Formula & Case & Method & Remark & Result \\
\hline
pair of neutral O and Cs atoms in vacuum & lowest electronic state found, relative to the separate atoms & scalar-relativistic Hartree-Fock & not checked against measurements & pair interaction energy at an interatomic distance of 1.8 Å 1.092 eV; pair interaction energy at an interatomic distance of 2 Å -0.375 eV \\
pair of neutral K and Se atoms in vacuum & lowest electronic state found, relative to the separate atoms & scalar-relativistic r2SCAN & not checked against measurements & pair interaction energy at an interatomic distance of 0.5 Å 1215.9 eV; pair interaction energy at an interatomic distance of 0.6 Å 676.6 eV; pair interaction energy at an interatomic distance of 0.7 Å 413.6 eV; pair interaction energy at an interatomic distance of 0.8 Å 269.1 eV; pair interaction energy at an interatomic distance of 0.9 Å 179.0 eV; pair interaction energy at an interatomic distance of 1 Å 119.1 eV \\
pair of neutral Na and Sb atoms in vacuum & lowest electronic state found, relative to the separate atoms & scalar-relativistic CCSD(T) & not checked against measurements & pair interaction energy at an interatomic distance of 0.5 Å 1082.8 eV; pair interaction energy at an interatomic distance of 0.6 Å 622.5 eV; pair interaction energy at an interatomic distance of 0.7 Å 385.2 eV; pair interaction energy at an interatomic distance of 0.8 Å 248.1 eV; pair interaction energy at an interatomic distance of 0.9 Å 156.2 eV; pair interaction energy at an interatomic distance of 1 Å 98.18 eV \\
pair of neutral F and Cu atoms in vacuum & lowest electronic state found, relative to the separate atoms & scalar-relativistic ωB97M-V & not checked against measurements & pair interaction energy at an interatomic distance of 0.45 Å 689.4 eV; pair interaction energy at an interatomic distance of 0.5 Å 491.5 eV; pair interaction energy at an interatomic distance of 0.6 Å 266.2 eV; pair interaction energy at an interatomic distance of 0.7 Å 153.6 eV; pair interaction energy at an interatomic distance of 0.8 Å 91.10 eV; pair interaction energy at an interatomic distance of 0.9 Å 53.34 eV \\